Crystal	Space group	Method	Volume [Å³ per atom]
MoSe2Te2Ti	P-6m2	PBE+rVV10L	23.6